Simulation summary

At the Meep, on PBEsol level, tetragonal TaHfGe₂As₂ (P4mm) (gap: HSE06, wavelength: 365, period: 100, width: 30, height: 150) shows a wire-grid polarizer extinction ratio at 365 nm of 46.3 dB and a TM transmittance of the wire-grid polarizer at 365 nm of 61 %.

At the Meep, on r²SCAN level, tetragonal CuW₃Ta (P4/nmm) (gap: HSE06, wavelength: 365, period: 100, width: 30, height: 150) shows a wire-grid polarizer extinction ratio at 365 nm of 39.5 dB and a TM transmittance of the wire-grid polarizer at 365 nm of 64 %.

According to Meep, on r²SCAN with the gap of HSE06, NaPb2LaSnSe5 (R3m) has a wire-grid polarizer extinction ratio at 365 nm of 59.8 dB and a TM transmittance of the wire-grid polarizer at 365 nm of 58 %.

At the Meep, on r²SCAN+U with the gap of HSE06 level, tetragonal CrMn₂O₆ (P4₂/mnm) shows a wire-grid polarizer extinction ratio at 365 nm of 14.0 dB and a TM transmittance of the wire-grid polarizer at 365 nm of 75 %.